{"compound": "gas-phase dissociation Bi(OMe) → Bi + OCH3", "method": "B2GP-PLYP-D3(BJ)//ωB97X-D3(BJ)", "remark": "not checked against measurements", "0 K bond dissociation energy [eV]": 2.24}
{"compound": "Cl atom loss from gaseous MoH2Cl2 to form MoH2Cl", "method": "B2GP-PLYP-D3(BJ)//ωB97X-D3(BJ)", "remark": "not checked against measurements", "0 K bond dissociation energy [eV]": 4.03}
{"compound": "O atom loss from gaseous IrOF4 to form IrF4", "method": "PBE0-D3(BJ)//ωB97X-D3(BJ)", "remark": "not checked against measurements", "0 K bond dissociation energy [eV]": 2.61}
{"compound": "gas-phase dissociation Ru(EtCp)Et(CO)2 → Ru(EtCp)Et(CO) + CO", "method": "B2GP-PLYP-D3(BJ)//ωB97X-D3(BJ)", "remark": "not checked against measurements", "0 K bond dissociation energy [eV]": 1.67}
{"compound": "I atom loss from gaseous PtI4 to form PtI3", "method": "r2SCAN-D4//ωB97X-D3(BJ)", "remark": "not checked against measurements", "0 K bond dissociation energy [eV]": 1.37}
{"compound": "H atom loss from gaseous YH2(OH) to form YH(OH)", "method": "CCSD(T)//ωB97X-D3(BJ)", "remark": "not checked against measurements", "0 K bond dissociation energy [eV]": 3.03}
{"compound": "loss of OH from CoF2(OH) to give CoF2 in the gas phase", "method": "CCSD(T)//ωB97X-D3(BJ)", "remark": "not checked against measurements", "0 K bond dissociation energy [eV]": 2.24}
{"compound": "dimer-to-monomer reaction (InCl3)2 → InCl3 + InCl3 in the vapor phase", "method": "B2GP-PLYP-D3(BJ)//ωB97X-D3(BJ)", "remark": "not checked against measurements", "0 K bond dissociation energy [eV]": 1.43}
{"compound": "O atom loss from gaseous SO2 to form SO", "method": "B2GP-PLYP-D3(BJ)//ωB97X-D3(BJ)", "remark": "not checked against measurements", "0 K bond dissociation energy [eV]": 5.37}
{"compound": "gas-phase dissociation CF2CFCF2 → CF2=C=CF2 + F", "system": "parent molecule: pentafluoroallyl radical", "method": "CCSD(T)//ωB97X-D3(BJ)", "remark": "not checked against measurements", "0 K bond dissociation energy [eV]": 2.62}
{"compound": "gas-phase dissociation Zn(CH2Ph)Cl → ZnCl + CH2Ph", "method": "ωB97M-V//ωB97X-D3(BJ)", "remark": "not checked against measurements", "0 K bond dissociation energy [eV]": 2.64}
{"compound": "gas-phase dissociation InMe2(NMe3) → InMe2 + NMe3", "method": "r2SCAN-D4//ωB97X-D3(BJ)", "remark": "not checked against measurements", "0 K bond dissociation energy [eV]": 0.68}
{"compound": "gas-phase dissociation BH2(NEtMe) → BH2 + NEtMe", "method": "PBE0-D3(BJ)//ωB97X-D3(BJ)", "remark": "not checked against measurements", "0 K bond dissociation energy [eV]": 5.47}
{"compound": "the gas-phase dissociation SiMe2(OH) → SiMe(OH) + CH3", "method": "r2SCAN-D4//ωB97X-D3(BJ)", "remark": "not checked against measurements", "0 K bond dissociation energy [eV]": 2.33}
{"compound": "gas-phase dissociation ZrCl2(NMe2)2 → ZrCl(NMe2)2 + Cl", "method": "r2SCAN-D4//ωB97X-D3(BJ)", "remark": "not checked against measurements", "0 K bond dissociation energy [eV]": 5.20}
{"compound": "I atom loss from gaseous OsI2 to form OsI", "method": "ωB97M-V//ωB97X-D3(BJ)", "remark": "not checked against measurements; includes a large, rough spin-orbit shift", "0 K bond dissociation energy [eV]": 2.90}